DFT-LDA predicts that cubic MgAuSb (space group F-43m) (remark: doubtful) has a density of states within about 0.4 eV of the Fermi energy of 0.167 states/eV per atom.
GGA-PBEsol predicts that Rb2SrCd2S4 (space group C2/m) has a v_t (polycrystal) of 1.890 km/s and a Debye temperature from elastic constants of 206.5 K.
r²SCAN predicts that monoclinic HgWO4 (mercury(II) tungstate) (space group C2/c) has an E_f of -1.7 eV atom⁻¹. Experimentally, HgWO4 (C2/c) has a formation enthalpy of -937 kJ/mol (298 K).
r²SCAN predicts that tetragonal Cd3HgTl4Cl4 (space group I-42m) (ε_biax = -1.2% in the (001) plane) has a density of states within about 0.4 eV of the Fermi energy of 0.108 states/eV per atom, an elastic strain energy of 1.203 meV atom⁻¹ and an average in-plane stress (σ_xx + σ_yy)/2 (tensile > 0) of -0.510 GPa.
HSE gives monoclinic Mg3Zn3SiO8 (space group C2/m) a calculated minimum vertical band gap of 4.135 eV.
HSE12s gives tetragonal BaMg2Au2 (space group I4/mmm) a calculated E_g of 0.0 eV.
r²SCAN gives Pt4NiAu (space group P4/mmm) (remark: doubtful) a bulk modulus K of 234 GPa.
r²SCAN predicts that monoclinic CuAl2S3Br (space group Cm) (remark: doubtful) has an electron band mass of 0.58 m0.
GGA-PBEsol gives trigonal Mg2Hg2Se3Te (space group P3m1) (ε_biax = +1% in the (0001) plane) an elastic strain energy of 1.347 meV atom⁻¹ and an average in-plane stress (σ_xx + σ_yy)/2 (tensile > 0) of 0.737 GPa.
AM05 predicts that rhombohedral InAl3N4 (space group R3m) (ε_biax = +3.6% in the (0001) plane) has a calculated E_g of 1.4 eV.
PET-MAD-S 1.6 (machine-learned potential) gives tetragonal La4Y4Bi3Sb (space group I4mm) a volume per atom of 32 Å³ per atom.
B3LYP gives monoclinic ScYO3 (space group P21/m) a calculated E_g of 5.3 eV. Experiment gives ScYO3 (phase not stated) a band gap of 5.8 eV (film, co-sputtered on Ge).
GGA-PBEsol predicts that orthorhombic GeGa2O4 (space group Ama2) has a static k value of 11.
HISS gives D03 Fe3Ga (at a pressure of 6 GPa) a calculated E_g of 0.0 eV.
DFT-LDA gives rhombohedral Zn2Ga2O5 (space group R3m) (ε_biax = -3% in the (10-10) plane) a calculated minimum vertical band gap of 1.205 eV.
MACE-MPA-0 (machine-learned potential) predicts that cubic ZrCu4Sn (space group F-43m) has an E_f of -0.1 eV atom⁻¹.
r2SCAN+D4 predicts that CuPS3 (space group P42/mnm) (+2.4% uniaxial strain along [001]) has a static k value of 9.
HISS+SOC gives monoclinic Fr4AgAu3S4 (space group C2/m) a calculated E_g of 2.8 eV.
GGA-PBEsol gives EuScZn4 (space group Pmmm) a lowest ω_opt(Γ) (< 0 if imaginary) of 91.32 cm-1.
PET-OMAD-S (machine-learned potential) gives trigonal BaCa2P2 (space group P-3m1) an E_f of -1.1 eV atom⁻¹.
DFT-LDA gives tetragonal MnFeSe2 (space group P-4m2) a magnetic moment per atom of 0.8 μ_B/atom.
DFT-LDA predicts that orthorhombic Ta3Pd (space group Cmmm) has a calculated E_g of 0.0 eV.
r2SCAN+D3(BJ) gives trigonal BaSr2CaTa2O9 (space group P-3m1) an E_f of -3.3 eV atom⁻¹.
r2SCAN+D3(BJ) predicts that tetragonal Na2InGaS4 (space group I-4) (remark: without LO-TO splitting) has a top zone-centre optical mode of 365 cm-1.